Simulation summary

PbMgSeTe (P3m1, trigonal) / DFT (r2SCAN) (remark: doubtful: it includes the strain energy of another functional's geometry) / E_form -0.79 eV atom⁻¹